DFT results

Task: estimate the LDA result for Cd2BeSe3 (P3m1).
Answer: direction-averaged hole mass m_h (harmonic mean) 0.231 m_e

Q: What does mBEEF give for Cs2Sr2PBi (P4mm) (remark: doubtful)?
A: The direction-averaged hole mass m_h (harmonic mean) is 1.019 m_e.

Task: estimate the GGA-PBEsol result for ordered Ba0.5Sr2.5SiO5 (Fmm2) (remark: doubtful).
Answer: direction-averaged hole mass m_h (harmonic mean) 1.204 m_e

Q: What does MGGAC give for lithium gallium ditelluride (P-4m2) (remark: doubtful)?
A: The direction-averaged hole mass m_h (harmonic mean) is 0.490 m_e.

Task: estimate the OFR2 result for ZnRb2GeTe4 (I-42m).
Answer: direction-averaged hole mass m_h (harmonic mean) 0.694 m_e

Task: estimate the r²SCAN result for Al2MgTe4 (P-42m) (remark: doubtful).
Answer: direction-averaged hole mass m_h (harmonic mean) 0.743 m_e

Q: What does vdW-DF-cx give for Na2AuBr (Fm-3m)?
A: The direction-averaged hole mass m_h (harmonic mean) is 0.329 m_e.

Q: What does r2SCAN+rVV10 give for ordered AlP0.5As0.375Sb0.125 (P3m1)?
A: The direction-averaged hole mass m_h (harmonic mean) is 0.291 m_e.

Q: What does GGA-PBEsol give for Al3GaIn2Sb6 (C222)?
A: The direction-averaged hole mass m_h (harmonic mean) is 0.091 m_e, the Voigt–Reuss–Hill shear modulus is 26.12 GPa, the E_VRH is 66.64 GPa, the Hill-averaged Poisson ratio is 0.276 and the calculated Vickers hardness (empirical relation) is 3.944 GPa.

Q: What does r2SCAN+D3(BJ) give for BaSeSO6 (R3)?
A: The direction-averaged hole mass m_h (harmonic mean) is 2.162 m_e, the Voigt–Reuss–Hill shear modulus is 3.52 GPa, the E_VRH is 9.14 GPa, the C11 is 24.02 GPa, the C12 is 16.99 GPa and the C13 is -2.54 GPa.

Q: What does LDA give for ordered Mg1.5Zn0.5GeO4 (Cm) (remark: doubtful)?
A: The direction-averaged hole mass m_h (harmonic mean) is 2.139 m_e.

Task: estimate the GGA-PBEsol result for Zr2BiKO6 (P4mm) (remark: doubtful).
Answer: direction-averaged hole mass m_h (harmonic mean) 1.899 m_e

Task: estimate the SCAN+rVV10 result for In3P2As (I-4m2).
Answer: direction-averaged hole mass m_h (harmonic mean) 0.110 m_e

Q: What does rev-vdW-DF2 give for BaYSe2F (P4/mmm)?
A: The direction-averaged hole mass m_h (harmonic mean) is 0.406 m_e.

Task: estimate the GGA-PBEsol result for MgCaSe2 (P4/mmm).
Answer: direction-averaged hole mass m_h (harmonic mean) 0.315 m_e, Voigt–Reuss–Hill shear modulus 37.53 GPa, E_VRH 92.47 GPa, C11 106.2 GPa and C12 41.29 GPa

Q: What does r2SCAN+D3(BJ)-ATM give for ordered K3AuSe0.5S1.5 (R3) (remark: doubtful)?
A: The direction-averaged hole mass m_h (harmonic mean) is 3.034 m_e.

Task: estimate the EV93 result for AuCsTe2Se (C2/c).
Answer: direction-averaged hole mass m_h (harmonic mean) 0.850 m_e

Task: estimate the WC result for AlAgGeS4 (I-4).
Answer: direction-averaged hole mass m_h (harmonic mean) 1.333 m_e

Task: estimate the r2SCAN+D3(BJ) result for CdBeGeS3O (P1) (remark: doubtful).
Answer: direction-averaged hole mass m_h (harmonic mean) 1.577 m_e

Task: estimate the r2SCAN-L result for AgCa2O6I (R3) (remark: doubtful).
Answer: direction-averaged hole mass m_h (harmonic mean) 4.332 m_e

Task: estimate the AM05 result for ordered LiTaSe0.5S1.5 (P3m1).
Answer: direction-averaged hole mass m_h (harmonic mean) 0.641 m_e

Q: What does r²SCAN give for ZrCuY3S7 (P6_3mc) (remark: doubtful)?
A: The direction-averaged hole mass m_h (harmonic mean) is 1.813 m_e.

Task: estimate the GGA-PBEsol result for AgRb3O2 (Ibam) (remark: doubtful).
Answer: direction-averaged hole mass m_h (harmonic mean) 3.869 m_e

Q: What does r²SCAN give for TiCu2Ag2S4 (I-42m)?
A: The direction-averaged hole mass m_h (harmonic mean) is 1.122 m_e.